| Formula | Space group | Case | Functional | Remark | Result |
|---|---|---|---|---|---|
| near-interface Si dangling bond with two C and one N back-bonds at nitrided SiO$_{2}$ on 4H-SiC(11$\bar{2}$0) | - | 0.6 Å into the 4H-SiC from interface 1, total charge 0, reaction: Si• + NH3 → Si-NH2 + H | r2SCAN+rVV10 | one path at one site in one model; the bonds that change differ from those named; not checked against measurements | forward barrier 1.21 eV; reverse barrier 0.24 eV; reaction energy (final less initial state) 0.98 eV |
| α-AlF3(01-12) at its fivefold site | - | ligand transfer F* + HCOOH → HCOO* + HF, which hands HCOO to a top Al atom (originally bonded to 5 F), 1.92 nm² cell | transition-state theory on ωB97M-V//r2SCAN+rVV10 | r2SCAN+rVV10 missed its lab check on barriers; a lower path may exist | log10 of the rate constant of crossing the barrier in s⁻¹ (from the adsorbed state, 150 °C) -7.5; log10 of the rate constant of crossing the barrier in s⁻¹ (from the adsorbed state, 250 °C) -3.7; log10 of the rate constant of crossing the barrier in s⁻¹ (from the adsorbed state, 350 °C) -1.1 |
| the aqueous cleavage of the Si-F bond of Si(SiH3)3-F (a cluster model of silicon after a halogen's etch) by water (helped by NH3) | - | 3 further explicit waters, etchant at 1 mol/L, associative path | ωB97M-V/SMD//B3LYP-D4 | this method missed its lab check | Gibbs energy of the reactant complex relative to the separated reactants (25 °C) 17.9 kJ/mol; Gibbs energy of the first transition state relative to the separated reactants (Si-O forms and H transfer, 25 °C) 25.8 kJ/mol; Gibbs energy of the intermediate relative to the separated reactants (adduct, 25 °C) 19.3 kJ/mol; Gibbs energy of the second transition state relative to the separated reactants (Si-F breaks, 25 °C) 33.2 kJ/mol; Gibbs energy of the product complex relative to the separated reactants (25 °C) 1.7 kJ/mol |
| methylated amorphous SiO$_{2}$ as a model for SiOCH, with 2.8 Si–CH$_{3}$ nm⁻² and 1.4 OH nm⁻² | - | reaction [C4H11O3Si]* + Ru(tmm)(CO)3 → [C4H11O3Si]Ru(tmm)(CO)2* + CO (Ru(tmm)(CO)3 = tricarbonyl(trimethylenemethane)ruthenium) at a full inhibitor layer of butyltrihydroxysilane (bound by Si(nBu)(OH)3 → SiC4H11O3* + H*; 2.8 per nm²), less one molecule per cell,, 1.45 nm² cell, gas at 10 Pa | transition-state theory on ωB97M-V//r2SCAN+rVV10 | not checked against measurements; one patch of a glass that a learned potential made; the slab may have a lower form; with estimated vibrations | log10 of the rate constant of desorption of the gaseous product in s⁻¹ (250 °C) 13.0 |
| zinc-blende Ge$_{0.5}$Si$_{0.5}$ | No. 216 | Ce on the Si site | DD-RSH-CAM | not checked against measurements | highest stable charge 1 e; lowest stable charge -1 e |
| Si substituting for W in free-standing monolayer 2H-WS$_{2}$ | - | - | DFT-HSE06 | the spin is unsure; such sites, shapes and spins missed their lab check | net spin moment (charge 0) 2 μB |
| Cl/Si(100)-(2×1) with Cl-Si-Si-Cl dimers | - | etch step (*Si)2(*SiCl)Si• + CF3I(g) → (*Si)2(*SiCl)SiI + CF3(g) (the dangling bond taking I from CF3I), 1.18 nm² cell | RPBE//r2SCAN+rVV10 | not checked against measurements | reaction energy (from the separated reactants to the separated products) -0.16 eV; reaction energy (from the separated reactants to the adsorbed products, before desorption) -0.10 eV; desorption energy of the gaseous product -0.07 eV |
| gas-phase reaction SiI2(CH3)2 → SiI(CH3)2 + I | - | - | PBE0-D3(BJ) | - | reaction enthalpy at 298 K 310.9 kJ/mol; reaction entropy at 298 K and 1 bar 145 J/(mol K) |
| Ru_6 cluster on the clean Ta-terminated θ-TaN(0001) surface | - | lowest flat-lying form | DFT-PBEsol | - | shortest Ru-Ru distance within the cluster 2.65 Å; shortest distance to a surface Ta atom 2.49 Å; net Bader charge on the cluster -3.56 e; net Hirshfeld spin moment on the cluster 0.0 μB; adhesion energy against the free cluster frozen in this shape (positive if bound) 29.32 eV |
| Si–N bond cleavage in the silicon nitride cluster model Si(OH)$_{3}$-NH$_{2}$ by HF with HCl in aqueous solution | - | 3 further explicit waters, etchant at 1 mol/L, its parts already together, associative path | ωB97M-V/SMD//B3LYP-D4 | this method missed its lab check; ωB97M-V's Si-N barriers are far below those from measured etch rates | gas-phase electronic part of the Gibbs energy barrier at 25 °C -3.0 kJ/mol; continuum solvation part of the Gibbs energy barrier at 25 °C 31.6 kJ/mol; zero-point part of the Gibbs energy barrier at 25 °C -9.3 kJ/mol; thermal enthalpy part of the Gibbs energy barrier at 25 °C 0.5 kJ/mol; entropic (-TΔS) part of the Gibbs energy barrier at 25 °C -1.2 kJ/mol |
| clean TiN(100) surface | - | MoO2Cl2 adsorbed on a full inhibitor layer of acetic acid (bound by AcOH → C2H3O2* + ½ H2; 5.6 per nm²), 1.78 nm² cell | transition-state theory on r2SCAN+rVV10 | not checked against measurements; the adsorbed precursor is ionized, so this holds only at about one per cell; with estimated vibrations | Arrhenius activation energy of molecular desorption (400 °C) 0.66 eV; log10 of the prefactor of molecular desorption in s⁻¹ (400 °C) 16.4; log10 of the rate constant of molecular desorption in s⁻¹ (250 °C) 10.0; log10 of the rate constant of molecular desorption in s⁻¹ (400 °C) 11.5; log10 of the rate constant of molecular desorption in s⁻¹ (550 °C) 12.4 |
| amorphous organosilicate dielectric (SiCOH) averaging 0.33 methyl groups per silicon atom (simulated as Si$_{30}$C$_{10}$O$_{55}$H$_{30}$) | - | one CO molecule, at one cell's bottleneck, centred 1.69 Å from the nearest atom of the undisturbed glass, closest contact O to H 2.41 Å | r2SCAN on r2SCAN+rVV10 geometries | not checked against measurements; the glass is a bond-switching model; a lower site may be missing | barrier to diffusion (highest point of the easiest path through the glass, relative to the lowest site) 0.72 eV |